{"compound": "PbZn2CdSe2Te2", "space_group": "Cm", "method": "HISS", "remark": "doubtful: the k-points may have missed a band edge, or a crossing of bands", "calculated energy band gap [eV]": 1.83}
{"compound": "trigonal RbKCu2Se2", "space_group": "P-3m1, no. 164", "method": "revM11", "calculated energy band gap [eV]": 5.95}
{"compound": "tetragonal InAl4Sb5", "space_group": "I-4, no. 82", "method": "DFT-HSE06", "calculated energy band gap [eV]": 1.72}
{"compound": "tetragonal Mg5SSe4", "space_group": "I4/mmm, no. 139", "method": "LDA (VWN)", "calculated energy band gap [eV]": 1.80}
{"compound": "orthorhombic InAl2PSb2", "space_group": "Imm2, no. 44", "method": "DFT-HSE06", "calculated energy band gap [eV]": 1.57}
{"compound": "VPt", "space_group": "P4/mmm", "system": "+2% biaxial strain in the (001) plane, other dimensions held", "method": "DFT-r2SCAN", "calculated energy band gap [eV]": 0.00}
{"compound": "monoclinic AgBiO2", "space_group": "C2/m, no. 12", "method": "DFT-HSE06", "calculated energy band gap [eV]": 2.69}
{"compound": "HfZrS3Se", "space_group": "Pm", "system": "+1% uniaxial strain along [001]", "method": "GLLB-SC", "calculated energy band gap [eV]": 1.78}
{"compound": "TaTiSi", "space_group": "I4/mmm", "method": "PBEsol+DMFT", "calculated energy band gap [eV]": 0.00}
{"compound": "tetragonal Ba2Cd2P2O", "space_group": "I4/mmm, no. 139", "system": "with the lattice vectors of Ba2Sr2P2O", "method": "WC", "calculated energy band gap [eV]": 0.00}
{"compound": "triclinic Cu2GaAlSeS3", "space_group": "P1, no. 1", "method": "DFT (LDA)", "calculated energy band gap [eV]": 0.99}
{"compound": "CaZrH6", "space_group": "Fm-3m", "method": "DD-r2SCANH", "calculated energy band gap [eV]": 5.05}
{"compound": "trigonal AlB2N3", "space_group": "P3m1, no. 156", "system": "under 2.5 GPa pressure", "method": "MN12-SX", "calculated energy band gap [eV]": 4.61}
{"compound": "Ba2ZrGeO6", "space_group": "Fm-3m", "method": "PBE0-1/3", "calculated energy band gap [eV]": 7.17}
{"compound": "tetragonal YRu2Ga2C", "space_group": "P4/mmm, no. 123", "system": "with the lattice vectors of YFe2Ga2C", "method": "DFT-PBEsol", "calculated energy band gap [eV]": 0.00}
{"compound": "tetragonal RbIF", "space_group": "I4/mmm, no. 139", "method": "DFT-HSE06", "calculated energy band gap [eV]": 2.56}
{"compound": "Li2ThSnSe4", "space_group": "P2/m", "system": "-2% biaxial strain in the (001) plane", "method": "DD-r2SCANH", "calculated energy band gap [eV]": 1.42}
{"compound": "orthorhombic BaSrCd4In2Ga2", "space_group": "Amm2, no. 38", "method": "DFT-HSE06", "calculated energy band gap [eV]": 0.00}
{"compound": "monoclinic Sc2InN", "space_group": "C2/m, no. 12", "method": "DFT-r2SCAN", "calculated energy band gap [eV]": 0.00}
{"compound": "hexagonal BaAl2Sn3", "space_group": "P6/mmm, no. 191", "method": "TM", "calculated energy band gap [eV]": 0.00}
{"compound": "tetragonal Cd2SeTe", "space_group": "P-4m2, no. 115", "method": "PBEsol+D3(BJ)", "calculated energy band gap [eV]": 0.34}
{"compound": "monoclinic BaAg2SnS2Se2", "space_group": "C2, no. 5", "system": "+2% biaxial (001) strain at constant perpendicular cell length", "method": "DD-PBE0", "calculated energy band gap [eV]": 1.39}
{"compound": "rhombohedral RaPbSe2", "space_group": "R-3m, no. 166", "method": "WC", "calculated energy band gap [eV]": 1.35}
{"compound": "rhombohedral NaBiZr2O6", "space_group": "R3, no. 146", "method": "DFT (LDA)", "calculated energy band gap [eV]": 3.05}
{"compound": "CoInO4", "space_group": "P21/c", "method": "HISS", "remark": "doubtful", "calculated energy band gap [eV]": 1.39}
{"compound": "TiMo2GaC2", "space_group": "P63/mmc", "method": "DFT-HSE06", "calculated energy band gap [eV]": 0.00}
{"compound": "chalcopyrite CuGaSe2", "space_group": "I-42d, no. 122", "lab value": "band gap 1.68 eV (bulk)", "method": "SCAN+rVV10", "calculated energy band gap [eV]": 0.42}
{"compound": "rhombohedral Cs4BeSb2", "space_group": "R-3m, no. 166", "method": "DFT-PBEsol", "calculated energy band gap [eV]": 1.10}
{"compound": "trigonal Mg2Y3Sn", "space_group": "P-3m1, no. 164", "method": "DFT-PBEsol", "calculated energy band gap [eV]": 0.00}
{"compound": "CuCoS2", "space_group": "P21/m", "method": "r2SCANh", "calculated energy band gap [eV]": 1.21}
{"compound": "monoclinic TiZrS3Se", "space_group": "Pm, no. 6", "method": "HSE06+D3", "calculated energy band gap [eV]": 0.91}
{"compound": "CrB-type NiB", "system": "+4.5% shear deformation between [010] and [100]", "lab value": "unstrained NiB (Cmcm): band gap 0 eV (metallic, no gap)", "method": "DFT-HSE06", "calculated energy band gap [eV]": 0.00}